CdGaInSe$_2$Te$_2$ (C2, No. 5), +1.2% uniaxial strain parallel to [001] by r2SCAN -> longest distance from In to its first shell of neighbours 2.802 Å, mean transverse strain -0.401 %
CdIn$_2$Mg$_3$Sn$_2$Sr$_2$ (C2, No. 5) by vdW-DF-cx (remark: doubtful: it includes the strain energy of another functional's geometry) -> energy of mixing from SrMg2InSn and SrCd2InSn in the I4mm structure -5.932 meV/atom
InSi$_2$SrZn (Imm2, No. 44) by r2SCAN -> electron-phonon coupling constant λ 0.600, electrons' mean free path at 300 K 7.612 nm
Ga2PSb (R3m), +2.4% uniaxial strain along [0001] by PBEsol -> density of states within about 0.2 eV of the Fermi level 0.051 states/eV per atom, energy relative to the unstrained cell 5.193 meV/atom, uniaxial stress, positive in tension 2.841 GPa
TaHfWMo (P4mm), on the lattice of TaNbWMo by PBEsol -> resistivity from phonons at 300 K (in the basal plane) 10.99 μΩ cm, resistivity from phonons at 300 K (along c) 11.16 μΩ cm, electron-phonon coupling constant λ 0.671, electrons' mean free path at 300 K 5.418 nm
MgPb$_4$Se$_2$Te$_3$ (R3m, No. 160) by PBEsol+U -> calculated smallest direct gap 0.543 eV
MnPt8 (I4/mmm) by HSEsol -> calculated band gap 0.00 eV
TaPt (P4/mmm) by HSE12 -> density of states within about 0.2 eV of the Fermi level 0.362 states/eV per atom, mean Fermi velocity 8.519 10⁵ m/s
Ga$_2$MgNi$_2$Y (P$\bar{3}$m1, No. 164) by vdW-DF3-opt2 -> volume 16.4 Å³/atom
AlHf$_2$N MAX phase by MACE-MPA-0 (machine-learned potential) -> elastic constant C44 97.47 GPa, Poisson's ratio (Hill average) 0.256, longitudinal speed of sound in a polycrystal 4.986 km/s, transverse speed of sound in a polycrystal 2.854 km/s, elastic Debye temperature 377.4 K
B$_3$InN$_4$ (Cm, No. 8) by evGW@r²SCAN -> calculated band gap 1.91 eV
MoTi (Cmm2, No. 35) by HSE06 -> density of states within about 0.2 eV of the Fermi level 0.962 states/eV per atom
AsGa$_2$In$_2$Sb$_3$ (P3m1, No. 156), ε$_{biax}$ = -3% in the (0001) plane by r2SCAN -> volume 29.1 Å³/atom
Co$_3$NiSnY (P2/m, No. 10) by PET-OMat-S (machine-learned potential) -> volume 15.4 Å³/atom
Lu$_3$P$_6$YZr$_2$ (Amm2, No. 38) by r2SCAN -> lattice constant a 5.455 Å, lattice constant b 5.456 Å, lattice constant c 16.34 Å, density 6.704 g/cm³, mean distance to the nearest neighbour 2.693 Å, shortest distance from Lu to its first shell of neighbours 2.699 Å
CoCuW$_2$ (Pmm2, No. 25) by AM05 -> formation energy 0.20 eV/atom